{"compound": "amorphous-phase SiO₂", "system": "reaction Si-O + NH3 → Si-NH2 + H-O of one molecule with one Si-O bond, at one 1.63 Å bond picked as typical, with the attacked Si bonded to 4 O, and the leaving O to 2 Si at an angle of 126° to the bond", "method": "r2SCAN+rVV10", "remark": "barely checked against measurements; a learned potential made the glass; other bonds change too; probably about 0.2 eV too low, to judge by coupled cluster on molecules; includes the molecule's move from another atom, where it may react more easily", "activation barrier (from the molecule's lowest state beside the bond) [eV]": 2.03}
{"compound": "hydrogen-terminated silicon (111) with one Si-H bond per top-layer atom", "system": "etch step (*Si)SiHCl2 + HF(g) + H2O(g) → *SiH + H2O(g) + SiHCl2F(g) (HF breaking the last Si-Si back bond, with H2O as the proton's relay), 1.15 nm² cell", "method": "RPBE//r2SCAN+rVV10", "remark": "r2SCAN+rVV10 missed its lab check on barriers; a lower path may exist", "activation barrier (from the adsorbed state) [eV]": 2.35, "transition-state energy (relative to the separated reactants) [eV]": 2.07, "reverse barrier (from the adsorbed products) [eV]": 3.31}
{"compound": "non-crystalline Al₂O₃ with 7.2 surface OH groups per square nanometer", "system": "reaction O-H* + Zr(NMe2)4 → O-Zr(NMe2)3* + HNMe2 (Zr(NMe2)4 = tetrakis(dimethylamido)zirconium), 1.11 nm² cell", "method": "r2SCAN+rVV10", "remark": "this method missed its lab check on barriers; crowded by its periodic images; includes a surface proton's move; one patch of a glass that a learned potential made; the slab has a lower form", "activation barrier (from the adsorbed state) [eV]": 0.18}
{"compound": "fluorinated monoclinic ZrO2(-111), with 18.0 F per nm²", "system": "ligand transfer F* + SiHCl(CH3)2 → Cl* + SiHF(CH3)2, which hands Cl to a top Zr atom (originally bonded to 5 F and 3 O), 1.33 nm² cell", "method": "RPBE//r2SCAN+rVV10", "remark": "r2SCAN+rVV10 missed its lab check on barriers; a lower path may exist; the starting site has a lower form; the surface is metastable, as it has a lower form", "activation barrier (from the adsorbed state) [eV]": 1.63, "transition-state energy (relative to the separated reactants) [eV]": 2.05, "reverse barrier (from the adsorbed products) [eV]": 0.22}
{"compound": "model native oxide of Cu: Cu₂O(100), bridging OH coverage 5.6 per nm²", "system": "reaction EtOH → OEt* + H* (by O-H scission; EtOH = ethanol), 1.43 nm² cell", "method": "r2SCAN+rVV10", "remark": "this method missed its lab check on barriers", "activation barrier (from the adsorbed state) [eV]": 0.67, "transition-state energy (relative to the separated reactants) [eV]": -0.11}
{"compound": "amorphous HfO₂ surface with 6.7 F atoms per nm²", "system": "reaction F* + BuSH → SBu* + HF (BuSH = butanethiol), 1.19 nm² cell", "method": "HSE06-D3(BJ)//r2SCAN+rVV10", "remark": "r2SCAN+rVV10 missed its lab check on barriers; includes a rearrangement of the surface; one patch of a glass that a learned potential made; the slab has a lower form", "activation barrier (from the adsorbed state) [eV]": 1.38}
{"compound": "H-terminated Si₀.₇₅Ge₀.₂₅(001)-(2×1), pseudomorphically strained to Si (−1.0%)", "system": "reaction H* + H* → H2(g) (recombinative desorption) at the two atoms of one dimer (Si-H and Ge-H), 2.36 nm² cell", "method": "rev-vdW-DF2//r2SCAN+rVV10", "remark": "r2SCAN+rVV10 missed its lab check on barriers; a higher saddle may lie on the way; one random arrangement of the alloy; other bonds change too; the surface rearranged as it relaxed", "activation barrier [eV]": 2.05, "reverse barrier (from the adsorbed products) [eV]": 0.65}
{"compound": "Ru(0001) with 1 ML of H in fcc hollow sites", "system": "reaction HfCl4 → HfCl3* + Cl*, 1.01 nm² cell", "method": "RPBE//r2SCAN+rVV10", "remark": "r2SCAN+rVV10 missed its lab check on barriers", "activation barrier (from the adsorbed state) [eV]": 1.84, "transition-state energy (relative to the separated reactants) [eV]": 2.11}
{"compound": "bare C54-TiSi2(001)", "system": "reaction BuPO3H2 → C4H10O3P* + H* (by C-H scission; BuPO3H2 = butylphosphonic acid), 1.57 nm² cell", "method": "RPBE//r2SCAN+rVV10", "remark": "r2SCAN+rVV10 missed its lab check on barriers; other bonds change too; the slab has a lower form", "activation barrier (from the adsorbed state) [eV]": 1.52, "transition-state energy (relative to the separated reactants) [eV]": 0.51}
{"compound": "clean (100)-oriented TiN surface", "system": "reaction [C5H7O2]* + Ru(C6H6)(chd) → [C5H7O2]Ru(C6H6)* + chd (Ru(C6H6)(chd) = (benzene)(1,3-cyclohexadiene)ruthenium) at a full inhibitor layer of acetylacetone (enol) (bound by Hacac → C5H7O2* + ½ H2; 3.4 per nm²), less one molecule per cell,, 1.78 nm² cell", "method": "r2SCAN+rVV10", "remark": "not checked against measurements; a higher saddle may lie on the way; from a constrained structure, not a true saddle; its electronic state is in doubt", "activation barrier (from the adsorbed state) [eV]": 3.12}
{"compound": "amorphous Si3N4", "system": "reaction Si-N + HF → Si-F + H-N of one molecule with one Si-N bond, at one 1.78 Å bond picked for a low transition state, with the attacked Si bonded to 4 N, and the leaving N to 3 Si at angles of 116° and 125° to the bond", "method": "r2SCAN+rVV10", "remark": "barely checked against measurements; a learned potential made the glass; probably about 0.2 eV too low, to judge by coupled cluster on molecules; next to no barrier is left with zero-point energy; the attacked bond doesn't fully break", "activation barrier (from the molecule's lowest state beside the bond) [eV]": 0.08}
{"compound": "Ge(111), with one Cl on each top Ge atom", "system": "etch step (*Ge)3GeCl + MeOH(g) → (*Ge)3Ge(OCH3) + HCl(g) (MeOH replacing Cl), 1.25 nm² cell", "method": "r2SCAN+rVV10", "remark": "this method missed its lab check on barriers", "activation barrier (from the adsorbed state) [eV]": 1.11, "transition-state energy (relative to the separated reactants) [eV]": 0.89, "reverse barrier (from the adsorbed products) [eV]": 0.66, "overall barrier (largest rise from any state to a later one, desorption included) [eV]": 1.11}